Calculated properties

Compound  System  Functional  Remark  ΔG of the product complex vs. separated reactants (25 °C) [kJ/mol]
the aqueous cleavage of the Si-Si bond of Si(SiH3)(OH)2-SiH3 (a cluster model of silicon) by F⁻  no further explicit waters, etchant at 1 mol/L, associative path  ωB97M-V/C-PCM//B3LYP-D4  this method missed its lab check; with so few waters the separated reactants lie too high, so the etchant seems too reactive  -130.6
the aqueous cleavage of the Si-O bond of SiF3-OSi(OH)3 (a cluster model of SiO2) by water (helped by F⁻)  3 further explicit waters, etchant at 1 mol/L, associative path  ωB97M-V/C-PCM//B3LYP-D4  this method missed its lab check  -24.9
hydrolytic cleavage of the silicon–oxygen bond of the SiO2 model compound Si(OH)F2-OSiH3 by H2O in an aqueous medium  cluster-continuum, 1 added explicit waters, pure H2O, addition–elimination via an adduct  ωB97M-V/C-PCM//B3LYP-D4  this method missed its lab check  21.8
F⁻-mediated aqueous cleavage, with NH4⁺, of the Si-Si bond of Si(OH)2-Si on a cage edge, in a ten-atom silicon cluster model capped with H mimicking a (100) face  3 additional explicit water molecules, 1 M preassociated etchant, associative pathway  ωB97M-V/C-PCM//B3LYP-D4  this method missed its lab check  -64.8